DFT results

| Compound | Symmetry | Case | Theory | Remark | p-orbital spin population in the atom's PAW sphere [electrons] |
|---|---|---|---|---|---|
| ferroelectric orthorhombic HfO2 | - | pair made of a C-on-O substitution and a Ti-on-Hf substitution, charge +1, spin 1/2, on the O site with 3 Hf at a mean 2.10 Å, about C1 symmetry, nucleus: O with 2 Hf at 2.03 to 2.08 Å and 1 Ti at 2.17 Å, 2.78 Å from the atom with the most spin | HSE06 | this charge is never the stable one; the electron may be partly the host's own | 0.014 |
| monoclinic ZrO2 | P21/c | Co on Zr's site, charge -1, spin 2, about C1 symmetry, nucleus: O with 1 Co at 2.11 Å and 3 Zr at 2.15 to 2.27 Å, 2.11 Å from the atom with the most spin | HSE06 | - | 0.085 |